amorphous InGaZnO4 with a low mass density of 4.75 g cm⁻³, O atom (neighbours Ga at 1.89 Å (which has 4 O), Ga at 1.91 Å (4 O), Zn at 1.95 Å (4 O); 2.12 Å from the defect) at an O vacancy (charge +2; the missing O was bonded to 2 In and 1 Ga; nearest metals Ga at 2.0 Å, In at 2.4 Å, Zn at 2.8 Å, Ga at 2.8 Å and In at 2.8 Å) by r2SCAN with half a core hole (remark: such values missed their lab check; a learned potential made the glass; includes a lasting rearrangement of the glass) => E_onset(with defect) − E_onset(without defect) for the same atom's O K-edge absorption 0.07 eV, O K-edge absorption centroid shift relative to the same atom without the defect -0.10 eV